DFT results

Formula  Symmetry  Case  Theory  Remark  Result
TlSeS  C2  (11-1) surface  r²SCAN+rVV10  perhaps lowered by a distortion  surface energy per unit area 0.35 J m⁻²
orthorhombic CaCuSi2  Cmcm, no. 63  -  time-dependent r²SCAN  -  main EELS peak energy (TDDFT) 16.0 eV